DFT results

When Hf₂ZrS₅Se [P3m1] (+1.5% biaxial strain in the (0001) plane, other dimensions held) is calculated with PBE+D3(BJ), the calculated direct band gap is 1.063 eV. We ran HSE06@PBE on MoSeTe [P-6m2] (+2.4% biaxial strain in the (0001) plane) and found that its calculated direct band gap is 0.894 eV.